Simulation summary

Compound, Case, Method, Remark, Highest occupied energy level in the top half of the slab with respect to vacuum [eV], E_LUMO − E_vac for the upper half of the slab [eV]
"NH₂/H-terminated GaN(101̄0) (NH₂ on every top Ga, H on every top N) with 2.0 HF nm⁻² adsorbed", 0.99 nm² cell, HSE06//r²SCAN+rVV10, -, -6.18, -2.39
"initially bare Si(100), with buckled dimers (p(2×2)), after adsorbing 5.1 I per nm²", 1.18 nm² cell, r²SCAN+rVV10, this method missed its lab check on level shifts, -5.56, -4.56
"initially bare rutile TiO2(110), after replacing 7.8 O per nm² by S", 1.15 nm² cell, r²SCAN+rVV10, sensitive to the slab's thickness, -6.37, -5.71